Task: estimate the HSE06 result for rhombohedral SnCdAg2Br6 (R3, no. 146).
Answer: calculated VBM–CBM gap 2.98 eV

Q: What does HSE06 give for cubic SnCoSi (F-43m, no. 216)?
A: The calculated VBM–CBM gap is 0.00 eV.

Q: What does mBEEF give for chalcopyrite ZnGeAs2 (I-42d) (-3% uniaxial strain along [100], other dimensions held)?
A: The calculated VBM–CBM gap is 0.69 eV.
In experiments on unstrained ZnGeAs2 (I-42d), the band gap is 1.15 eV.

Task: estimate the RS-DDH result for rhombohedral CsBrF2 (R-3m, no. 166) ((0001) biaxial strain, ε = +1.5%).
Answer: calculated VBM–CBM gap 6.81 eV

Task: estimate the GFN1-xTB (tight binding) result for trigonal Nb2W2SSe7 (P3m1, no. 156) (remark: doubtful: it relaxed to a cell whose proportions differ from the given one's by over 8%).
Answer: calculated VBM–CBM gap 0.00 eV

Task: estimate the r2SCANh result for FeSbS (P21/c).
Answer: calculated VBM–CBM gap 1.33 eV

Q: What does PBE0 give for Al4PAs3 (P-4m2)?
A: The calculated VBM–CBM gap is 2.83 eV.

Q: What does mBEEF give for hexagonal Pd3NaB (P6/mmm, no. 191)?
A: The calculated VBM–CBM gap is 0.00 eV.

Q: What does HISS give for monoclinic AuAg2Pd3O6 (P2/m, no. 10)?
A: The calculated VBM–CBM gap is 0.00 eV.

Q: What does r2SCAN+D3(BJ) give for rhombohedral AlZn2Y4In (R-3m, no. 166)?
A: The calculated VBM–CBM gap is 0.00 eV.

Task: estimate the HSE06 result for tetragonal Ru2LaSiP (I4mm, no. 107).
Answer: calculated VBM–CBM gap 0.00 eV

Task: estimate the LAK result for monoclinic ZrCaGeO5 (C2/c, no. 15).
Answer: calculated VBM–CBM gap 4.70 eV